Calculations on Si3Ge (P-4m2) with N on 4.17% of the Si sites (1.5×10²¹ cm⁻³) (ordered alloy, periodic array of neutral dopants, site beside 4 Si, at the undoped r2SCAN lattice, site symmetry m, no spin-orbit coupling) with LAK on r2SCAN geometries (remark: not checked against measurements; another form is close in energy, and other methods may prefer it; other states lie between the host-like edges) yield a computed change in the gap between the host-like VBM and CBM on doping of 0.061 eV.
With DD-PBE0 on HSE06 geometries, we obtain for the gold interstitial in beta-Si3N4 (P6_3/m) (charge -2, spin 1/2, about Cs symmetry, nucleus: Si with 4 N at 1.78 to 1.89 Å and 1 Si at 2.47 Å, with the most spin, mean of 2 alike) (remark: this charge is never the stable one) a ∫(ρ↑ − ρ↓) dV over the atom's Voronoi cell of 0.225 electrons.
With DD-PBE0, we obtain for one added water molecule (whole or as two hydroxyls) in amorphous In-Zn oxide (In:Zn = 5:1) (at a site beside a void where it rests at charge 0 as two hydroxyls, with O bonded to Zn at 2.00 Å, In at 2.27 Å, In at 2.28 Å, and O bonded to Zn at 2.10 Å, In at 2.20 Å, In at 2.22 Å, Fermi level at the conduction band minimum, against water vapour) (remark: a learned potential made the glass; not checked against measurements, and a related check on crystals missed; without dispersion; one site in one model) a defect formation energy, q = 0 of -1.37 eV.
Calculations on the gas-phase reaction Pt(MeCp)Me3 + NH3 → Pt(MeCp)Me2(NH2) + CH4 with ωB97M(2)//PBE0-D3(BJ) (remark: not checked against measurements; the barrier from the reactants' complex may be much higher) yield an enthalpy of activation, ΔH‡, at T = 298 K for a single step, with separated reactants as the zero of enthalpy of 209.8 kJ/mol.
Calculations on tetragonal (P42/nmc) ZrO2 with La on 12.5% of the cation sites, Si on 6.25% of the cation sites and compensating vacancies on 3.12% of the O sites (stress-free, one quasi-random Zr26La4Si2O62 cell) with HSE06 on r2SCAN+rVV10 geometries (remark: not checked against measurements; the polar phase is strongly distorted; the tetragonal cell is distorted, and is tetragonal only on average) yield a ΔE_HOMO relative to the polar Pca2_1 phase, aligned at the anions of -0.04 eV and a CBM relative to the polar Pca21 phase's CBM, anion-aligned of 0.05 eV.
Calculations on an H atom (neighbours Ga at 1.60 Å (which has 3 O), Ga at 2.00 Å (3 O); nearest O at 2.62 and 2.83 Å) at an O vacancy holding one H (charge 0; as H on metal; the missing O was bonded to 3 Ga; nearest metals Ga at 1.6 Å, Ga at 2.1 Å, Ga at 2.1 Å, Zn at 3.4 Å and Ga at 3.5 Å) in amorphous Ga-Zn oxide (Ga:Zn = 2:1) with HSE06 on r2SCAN geometries (remark: not checked against measurements; a learned potential made the glass; this form is never the stable one in HSE06) yield an isotropic ¹H HFCC of 67.9 MHz, a principal value of A(¹H) with the smallest magnitude of 56.9 MHz, a principal hyperfine parameter A_ii of ¹H (second largest in magnitude) of 58.9 MHz and a principal hyperfine parameter A_ii of ¹H (largest in magnitude) of 88.0 MHz.
Calculations on an ordered monolayer of the phosphonic acid C8H19O3P (R-PO(OH)2 → RPO3* + H2, R = octyl) on pristine (111) facet of Cu (surface density 4.55 molecules per nm², 1 in each cell) with rev-vdW-DF2 (remark: this kind of calculation missed its lab check) yield a SAM thickness (uncoated surface's top atom to molecules' top atom, H atoms excluded) of 11.0 angstrom.
With r2SCAN+rVV10, we obtain for wurtzite AlN ((0001) film at +1% biaxial strain) a CN_eff(Al) of 4.0, a d_mean(Al), bond length of 1.899 angstrom, a CN_eff(N) of 4.0 and a d_mean(N), bond length of 1.899 angstrom.